First-principles data

Compound	System	Theory	Remark	BDE(0 K) [eV]
splitting of PbO(g) into atomic lead and atomic oxygen	-	ωB97M-V//ωB97X-D3(BJ)	not checked against measurements; an atom's spin-orbit lowering may be too small	3.87
gas-phase dissociation GeEt3Cl → GeEt2Cl + C2H5	-	ωB97M-V//ωB97X-D3(BJ)	not checked against measurements	3.24
vapor-phase elimination of atomic O from ReO3H to give ReO2H	-	ωB97M-V//ωB97X-D3(BJ)	not checked against measurements; a ground state's spin is unsure	6.48
gas-phase dissociation CoCp(CO)2 → CoCp(CO) + CO	-	r2SCAN-D4//ωB97X-D3(BJ)	not checked against measurements; the double hybrid and the other functionals disagree	1.96
the gas-phase dissociation Ga(OiPr) → Ga + OiPr	-	PBE0-D3(BJ)//ωB97X-D3(BJ)	not checked against measurements	3.98
the gas-phase dissociation LiBr → Li + Br	-	r2SCAN-D4//ωB97X-D3(BJ)	not checked against measurements	4.18
gas-phase dissociation SbCl2(SMe) → SbCl2 + SMe	-	PBE0-D3(BJ)//ωB97X-D3(BJ)	not checked against measurements	2.52
the gas-phase dissociation Ph → C6H4 (SMILES c1ccccc#1) + H	parent molecule: phenyl radical	r2SCAN-D4//ωB97X-D3(BJ)	not checked against measurements	3.79
vapor-phase elimination of atomic H from SiH(NH2) to give Si(NH2)	-	r2SCAN-D4//ωB97X-D3(BJ)	not checked against measurements	3.06
dissociation of gaseous Si(SH)3 into Si(SH)2 and SH	-	CCSD(T)//ωB97X-D3(BJ)	not checked against measurements	1.88
gas-phase dissociation W(NtBu)(NMe2) → W(NtBu) + NMe2	-	r2SCAN-D4//ωB97X-D3(BJ)	not checked against measurements; a ground state's spin is unsure	3.66
dissociation of gaseous MoF4(NH2) into MoF4 and NH2	-	CCSD(T)//ωB97X-D3(BJ)	not checked against measurements; some of this molecule's thresholds have a large triples correction	3.07
vapor-phase elimination of atomic Cl from TiCl3(NC4H8) to give TiCl2(NC4H8)	ligand: pyrrolidino	r2SCAN-D4//ωB97X-D3(BJ)	not checked against measurements	4.43
gas-phase dissociation AlMe3(SMe2) → AlMe3 + Me2S	-	PBE0-D3(BJ)//ωB97X-D3(BJ)	not checked against measurements	0.77
the gas-phase dissociation GeMe3(OtBu) → GeMe2(OtBu) + CH3	-	r2SCAN-D4//ωB97X-D3(BJ)	not checked against measurements	3.07
the gas-phase dissociation n-C4H10 → nPr + CH3	parent molecule: butane	B2GP-PLYP-D3(BJ)//ωB97X-D3(BJ)	not checked against measurements	3.65
dissociation of gaseous Sn(NH2)2 into Sn(NH2) and NH2	-	ωB97M-V//ωB97X-D3(BJ)	not checked against measurements	3.22
the gas-phase dissociation TaCl4(OSiMe3) → TaCl4 + OSiMe3	-	r2SCAN-D4//ωB97X-D3(BJ)	not checked against measurements	4.85
gas-phase dissociation GaMe2(OMe) → GaMe(OMe) + CH3	-	r2SCAN-D4//ωB97X-D3(BJ)	not checked against measurements	2.92
the gas-phase dissociation AlH2(NEtMe2) → AlH2 + NEtMe2	-	CCSD(T)//ωB97X-D3(BJ)	not checked against measurements	1.22
the gas-phase dissociation C2F5Cl → CF2Cl + CF3	parent molecule: chloropentafluoroethane	B2GP-PLYP-D3(BJ)//ωB97X-D3(BJ)	not checked against measurements	3.82
vapor-phase elimination of atomic O from TiOI2 to give TiI2	-	ωB97M-V//ωB97X-D3(BJ)	not checked against measurements; unsure, as CCSD(T) disagrees	6.15
the gas-phase dissociation Fe(C4H6)(CO) → Fe(C4H6) + CO	ligand: butadiene	B2GP-PLYP-D3(BJ)//ωB97X-D3(BJ)	not checked against measurements	1.96
dissociation of gaseous AlH3(CO) into AlH3 and CO	-	PBE0-D3(BJ)//ωB97X-D3(BJ)	not checked against measurements	0.52
gas-phase dissociation SiF3(dmp) → SiF2(dmp) + F	dmp: 3-dimethylaminopropyl	B2GP-PLYP-D3(BJ)//ωB97X-D3(BJ)	not checked against measurements	6.80
vapor-phase elimination of atomic Cl from NbCl2 to give NbCl	-	r2SCAN-D4//ωB97X-D3(BJ)	not checked against measurements	5.00
the gas-phase dissociation Al(GeH3)Cl2 → AlCl2 + GeH3	-	B2GP-PLYP-D3(BJ)//ωB97X-D3(BJ)	not checked against measurements	2.96
vapor-phase elimination of atomic H from W(O)H2 to give W(O)H	-	PBE0-D3(BJ)//ωB97X-D3(BJ)	not checked against measurements	3.22
gas-phase dissociation BMe(OEt) → BMe + OEt	-	ωB97M-V//ωB97X-D3(BJ)	not checked against measurements; a structure keeps a stray imaginary mode	4.51
the gas-phase dissociation TiCl3I → TiCl2I + Cl	-	r2SCAN-D4//ωB97X-D3(BJ)	not checked against measurements	4.16
gas-phase dissociation SnHMe → SnH + CH3	-	r2SCAN-D4//ωB97X-D3(BJ)	not checked against measurements	2.11
dissociation of gaseous InO(OH) into InO and OH	-	B2GP-PLYP-D3(BJ)//ωB97X-D3(BJ)	not checked against measurements	3.09